r²SCAN ΔSCF run on monoclinic HfO2, silver atom occupying a hafnium lattice site, charge -3, atom: O with 2 Hf at 1.94 to 2.02 Å and 1 Ag at 2.25 Å, 2.3 Å from the defect (remark: such values missed their lab check) finished: core-level O 1s binding-energy shift (relative to the same site in the perfect crystal) = -1.35 eV, core-level O 1s binding-energy shift (relative to the mean over O's sites in the perfect crystal) = -1.60 eV, initial-state part of the O 1s shift (relative to the same site in the perfect crystal) = -1.20 eV, final-state (screening) part of the O 1s shift (relative to the same site in the perfect crystal) = -0.15 eV
harmonic transition-state theory on r²SCAN+rVV10//rev-vdW-DF2 run on bond scission of adsorbed CH3N that gives CH3* and N* on ruthenium (10-15) (remark: the same calculation in rev-vdW-DF2 missed its lab check on barriers) finished: log10 of the forward rate constant in s⁻¹ (200 °C) = -0.3, log10 of the forward rate constant in s⁻¹ (300 °C) = 2.1, log10 of the forward rate constant in s⁻¹ (400 °C) = 3.8, log10 of the backward rate constant in s⁻¹ (300 °C, per site at unit coverages) = -4.5
r²SCAN run on amorphous InZnO_x (In/Zn = 1/5), O atom (bonded to 1 In and 3 Zn at 1.94 to 2.12 Å), undefected host, quenched structure no. 2 (remark: such values missed their lab check; a learned potential made the glass) finished: quadrupole coupling C_Q of ¹⁷O = 1.91 MHz, field-gradient asymmetry η = 0.36
ωB97M-V//ωB97X-D3(BJ) run on gaseous Ni(CO)2(PMe3), name: dicarbonyl(trimethylphosphine)nickel finished: Ni 3d share of the orbital emptied by vertical ionization = 86 %, Ni 4s share of the orbital emptied by vertical ionization = 5 %, root-mean-square radius of the orbital emptied by vertical ionization = 1.0 Å
transition-state theory on rev-vdW-DF2//r²SCAN+rVV10 run on hydroxylated rutile SnO2(110), with 4.7 terminal OH and 4.7 bridging OH per nm², reaction OH* + BuSH → SBu* + H2O (BuSH = butanethiol), A = 1.29 nm², P = 10 Pa (remark: not checked against measurements; sensitive to the slab's thickness) finished: Arrhenius activation energy of desorption of the gaseous product (250 °C) = 0.42 eV, log10 of the rate constant of desorption of the gaseous product in s⁻¹ (250 °C) = 11.5
HSE06 on r²SCAN geometries run on a-InGaZnO4 at a low density of 4.75 g/cm³, In atom (neighbours O at 2.09, 2.16, 2.18, 2.35 and 2.39 Å; nearest metal In at 3.15 Å; 2.32 Å from the defect) at an O vacancy (charge +1; the missing O was bonded to 3 In and 1 Ga; nearest metals In at 2.3 Å, Ga at 2.3 Å, In at 2.4 Å, In at 2.5 Å and In at 3.6 Å) (remark: not checked against measurements; a learned potential made the glass; this method's Ga and In couplings were 30 to 70% too small in two measured radicals; the isotropic part lacks core polarization; this form is never the stable one in HSE06) finished: isotropic ¹¹⁵In hyperfine coupling = 1069 MHz, principal ¹¹⁵In hyperfine value (smallest in size) = 1018 MHz, principal ¹¹⁵In hyperfine value (middle in size) = 1021 MHz, principal ¹¹⁵In hyperfine value (largest in size) = 1169 MHz
r²SCAN+rVV10 run on polar o-phase (Pca21) ZrO2 (101) film with 8 layers of metal ions and vacuum on both sides, ε_biaxial = -1.5%, bare slab, polar axis ∥ [001], +/− faces defined by as-cut P (remark: not checked against measurements) finished: in-plane stress along the cell's 4.99 Å edge (of the equally strained bulk crystal, positive if tensile) = -6.26 GPa, in-plane stress perpendicular to the cell's 4.99 Å edge (of the equally strained bulk crystal, positive if tensile) = -5.62 GPa, in-plane shear stress magnitude along the cell's 4.99 Å edge (of the equally strained bulk crystal) = 0.06 GPa
r²SCAN+rVV10 run on a-SiO2 (4.1 OH/nm²), reaction O-[C3H9Si]* + AlCl3 → O-AlCl2* + [C3H9Si]Cl at a full inhibitor layer of (dimethylamino)trimethylsilane (bound by SiMe3(NMe2) + H* → SiC3H9* + C2H7N; 2.8 per nm²), 1.45 nm² of surface per supercell (remark: one patch of a glass that a learned potential made; the slab has a lower form) finished: Bader charge of the reacting O atom at the transition state = -1.66 e, Bader charge of the reacting Si atom at the transition state = 2.82 e, Bader charge of the reacting Al atom at the transition state = 2.50 e, Bader charge of the reacting Cl atom at the transition state = -0.78 e
optB88-vdW//rev-vdW-DF2 run on breakdown of CHNH already adsorbed on Al/Ni-terminated NiAl(110) into CH* and NH* (remark: the same calculation in rev-vdW-DF2 missed its lab check) finished: activation barrier from the adsorbed reactant = 0.86 eV
DFT-LDA run on HfO2:(La,F) in the polar Pca2₁ phase, 3.12% cation-site La and 1.56% anion-site F, cell relaxed to zero stress, single Hf31LaO63F SQS, all units switched together via the tetragonal structure (remark: not checked against measurements; the tetragonal structure is distorted) finished: switching barrier = 77.9 meV per formula unit, energy of the reversed state relative to the start, with the dopants left in place = 9.1 meV per formula unit, spontaneous polarization (half the charge switched along c) = 54.9 μC/cm²
optB86b-vdW on r²SCAN geometries run on ZrC in Fm-3m, ruthenium atom occupying a carbon lattice site (remark: not checked against measurements) finished: solution energy (against bulk Ru and diamond) = 6.29 eV
harmonic transition-state theory on rev-vdW-DF2 run on MoBr(ad) + H(ad) → Mo(ad) + HBr(ad) on Mo(111) (remark: this method missed its lab check on barriers; probably too high; no saddle, and the path may rise further) finished: log10 of the forward rate constant in s⁻¹ (200 °C, per site at unit coverages) = -13.2, log10 of the forward rate constant in s⁻¹ (300 °C, per site at unit coverages) = -8.4, log10 of the forward rate constant in s⁻¹ (400 °C, per site at unit coverages) = -5.0
detailed balance with unit sticking on optB88-vdW//rev-vdW-DF2 run on CH3CHCH2* on Rh(111) (remark: the same calculation in rev-vdW-DF2 missed its lab check on binding energies) finished: log10 of the desorption rate constant in s⁻¹ (200 °C) = 4.1, log10 of the desorption rate constant in s⁻¹ (300 °C) = 6.3, log10 of the desorption rate constant in s⁻¹ (400 °C) = 7.8
r²SCAN run on arsenic dangling bond with two Ga back-bond neighbors near the interface between Al2O3 and As-terminated GaAs(001), 0.7 Å into the GaAs from interface 1, the upper As-terminated (001) face of GaAs against Al2O3, total charge 0, reaction: among the atoms of As• + HF, a step that breaks As-As, O-Al and F-H and forms As-H, As-As and Al-F (remark: one path at one site in one model; a more direct path may be much lower; may include a change elsewhere in the stack; the start was held apart, and is no minimum; only H's modes are counted; not checked against measurements) finished: zero-point correction to the forward barrier (with hydrogen) = -0.012 eV, zero-point correction to the forward barrier (with deuterium) = -0.009 eV, zero-point correction to the reverse barrier (with hydrogen) = 0.019 eV, zero-point correction to the reverse barrier (with deuterium) = 0.014 eV, zero-point correction to the reaction energy (with hydrogen) = -0.031 eV, zero-point correction to the reaction energy (with deuterium) = -0.022 eV
r²SCAN-D4/SMD//B3LYP-D4 with no outer waters run on aqueous conversion of [Ti(HCO3)(OH)3(H2O)2] (distorted octahedral, singlet, ligand bound by 1 O, protonated at O) to [TiO(HCO3)(OH)(H2O)2] (square pyramidal, singlet, ligand bound by 1 O, protonated at O), balanced by liquid water; ligand, in any protonation state: carbonate (remark: not checked against measurements) finished: standard Gibbs energy change at 25 °C = 17.8 kJ/mol
transition-state theory with Eckart tunneling on ωB97M-V//ωB97X-D3(BJ) run on gas-phase ligand exchange between AlCl3 and Si2H6 to form AlHCl2 and SiH3SiH2Cl (remark: not checked against measurements) finished: log10 of the reaction probability per collision (100 °C, high-pressure limit) = -13.8, log10 of the reaction probability per collision (200 °C, high-pressure limit) = -11.9, log10 of the reaction probability per collision (300 °C, high-pressure limit) = -10.7, log10 of the reaction probability per collision (400 °C, high-pressure limit) = -9.8